anatase TiO2 (I41/amd) with Sn on 6.25% of the Ti sites (1.8×10²¹ cm⁻³), periodic array of neutral dopants, at the undoped r2SCAN lattice, no spin-orbit coupling
functional: r2SCAN meta-GGA
remark: not checked against measurements
shift of the valence band edge on doping (aligned at the host's cores): -0.021 eV
spectral weight kept by the valence band edge: 99 %
share of the valence band edge on Sn: 0.1 %
shift of the conduction band edge on doping (aligned at the host's cores): 0.058 eV
spectral weight kept by the conduction band edge: 84 %
share of the conduction band edge on Sn: 0.1 %

P-4m2 phase of GaAlAs<sub>2</sub> in which beryllium substitutes for 12.5% of the gallium atoms (1.4×10²¹ dopants per cm³), ordered alloy, periodic dopants in charge state q = 0, undoped lattice parameters from r2SCAN, w/o SOC
functional: HSE06 on r²SCAN geometries
remark: not checked against measurements
shift of the valence band edge on doping (aligned at the host's cores): 0.124 eV
spectral weight kept by the valence band edge: 99 %
share of the valence band edge on Be: 1.2 %
shift of the conduction band edge on doping (aligned at the host's cores): 0.169 eV
spectral weight kept by the conduction band edge: 96 %
share of the conduction band edge on Be: 2.2 %